Calculated properties

Task: estimate the hybrid DFT (HSE06) result for AuRbO₂ [Cmcm, orthorhombic].
Answer: calculated E_g 3.4 eV

Task: estimate the r²SCAN+rVV10 result for CrLiTe₂ [P3̄m1, trigonal].
Answer: crystallographic density D_x 5.65 g/cm3, energy relative to competing phases -20 meV/atom and cohesive energy per atom 3.34 eV/atom

Q: What does r²SCAN with independent particles and HSE06's gap, at 589 nm give for AgTiO₅As [P2₁/c, monoclinic]?
A: The refractive-index anisotropy Δn at 589 nm (when below the direct energy gap) is 0.192 and the refractive index n at 589 nm (below the direct band gap) is 2.10.

Q: What does r²SCAN+D4 give for ZrAg₂Br₆ [R3̄, rhombohedral]?
A: The formation energy from the elements is -1.1 eV/atom.

Q: What does DFT (r2SCAN) give for Be(N3)Br [P21/c]?
A: The high-frequency relative permittivity is 2.97, the lowest optical phonon frequency ω_opt(Γ) is 16 cm⁻¹, the highest zone-centre vibrational frequency including the LO shift is 2429 cm⁻¹, the total width of the hyperbolic bands is 423 cm⁻¹ and the frequency of the softest polar mode is 191 cm⁻¹.

Q: What does DFT (r2SCAN) give for Mo₂ZnLi₂N₄ [P6₃mc, hexagonal] (temperature: 300)?
A: The c-axis κ_lat at 300 K from first-principles Boltzmann transport (r²SCAN) is 1.70 W/mK.

Q: What does r²SCAN+rVV10 give for Cs3Rb2ThP3 [C2/m]?
A: The crystallographic density D_x is 4.05 g/cm3, the energy relative to competing phases is 5 meV/atom and the cohesive energy per atom is 3.00 eV/atom.

Q: What does DFT (r2SCAN) give for TiBe₂N₂ [P3̄m1, trigonal]?
A: The ω_max(Γ) without LO-TO splitting is 777 cm⁻¹, the wavenumber of the softest optical phonon is 341 cm⁻¹ and the RMS phonon frequency is 540 cm⁻¹.

Q: What does r²SCAN+rVV10 give for BaSnF4 [P4/nmm]?
A: The m*_DOS,e is 1.91 m0, the minimum directional electron effective mass is 0.45 m0, the heaviest principal electron mass is 18.97 m0, the vertical energy gap from the conduction band edge to the next band up is 0.00 eV, the hole density-of-states effective mass is 9.25 m0 and the hole effective mass in the lightest direction is 1.68 m0.

Task: estimate the r²SCAN+rVV10 result for cesium silver antimony iodide [I4/m, tetragonal].
Answer: formation energy from the elements -0.9 eV/atom

Task: estimate the DFT (r2SCAN) result for BeBaRbF₅ [P3m1, trigonal].
Answer: magnetic moment 0.0 μB/atom

Q: What does G0W0@r²SCAN (with r²SCAN's spin-orbit coupling added) give for pyrite-type cadmium peroxide?
A: The calculated E_g^dir (G0W0+SOC) is 3.65 eV and the lowest direct bandgap relative to the fundamental bandgap (one-shot GW with spin-orbit interaction) is 0.04 eV.